At the SCAN+rVV10 level, tetragonal Sc2Au3Ag (P4mm) shows a N(E) within ~0.2 eV of E_F of 0.335 states/eV per atom.
According to r2SCAN, the (001) facet of orthorhombic Si3C (Cmcm) (thickness t = 8.3 Å) has a N(E) within ~0.2 eV of E_F of 0.447 states/eV per atom.
At the HISS level, the (10-10) facet of hexagonal Mg3RuPd2Sn3 (P-62m) (thickness t = 19.7 Å) (remark: doubtful) shows a N(E) within ~0.2 eV of E_F of 0.365 states/eV per atom.
At the PBEsol level, a (100)-cut slab of Ca3Mg2Zn2 (film thickness ~11 Å, plane indexed on the ordered lattice, Cd replacing the outermost Mg atoms) shows a N(E) within ~0.2 eV of E_F of 0.859 states/eV per atom.
At the N12 level, the (10-11) facet of rhombohedral Hf4C3 (R-3m) (thickness t = 14.1 Å) shows a N(E) within ~0.2 eV of E_F of 0.601 states/eV per atom.
At the r2SCAN+rVV10+SOC level, the (100) facet of tetragonal Ca2Pd3 (P4/mbm) (thickness t = 14.0 Å) shows a N(E) within ~0.2 eV of E_F of 0.312 states/eV per atom.
At the TM level, the (100) surface of MoPt5 (Cmmm) (7.8 Å film) shows a N(E) within ~0.2 eV of E_F of 0.987 states/eV per atom.
At the WC level, tetragonal Ti4TaN4 (I4/m) shows a N(E) within ~0.2 eV of E_F of 0.430 states/eV per atom.
According to r2SCAN+D3(BJ)-ATM, the (11-20) surface of VNbCSn (P-6m2) (7.9 Å film) has a N(E) within ~0.2 eV of E_F of 0.708 states/eV per atom.
According to r2SCAN, tetragonal Ru2NiGeSi2 (P4/mmm) has a N(E) within ~0.2 eV of E_F of 0.316 states/eV per atom.
At the HSE06+D3(BJ) level, a nanosheet of rhombohedral InAlTe3 (R3m) (layer count 2) shows a N(E) within ~0.2 eV of E_F of 0.214 states/eV per atom.
At the BEEF-vdW level, the (101) facet of tetragonal NbCu2 (I4/mmm) (thickness t = 10.5 Å) shows a N(E) within ~0.2 eV of E_F of 0.678 states/eV per atom.
At the r2SCAN level, the (100) facet of tetragonal Ti3Au4Al (I4/mmm) (thickness t = 6.6 Å) shows a N(E) within ~0.2 eV of E_F of 0.691 states/eV per atom, an electron spin polarization in an energy window around E_F of 35.58 % and a largest single-site spin moment (m_max) of 1.077 μB.
According to PBEsol, the (110) surface of Ta2AuAl (P4mm) (8.0 Å film) has a N(E) within ~0.2 eV of E_F of 0.808 states/eV per atom.
According to r2SCAN, the (10-10) surface of Nb2V3Al (P63/mmc) (4.2 Å film) has a N(E) within ~0.2 eV of E_F of 1.198 states/eV per atom.
At the HSE06 level, the (110) facet of tetragonal Nb5Mo4 (I4/mmm) (thickness t = 13.6 Å) shows a N(E) within ~0.2 eV of E_F of 0.692 states/eV per atom.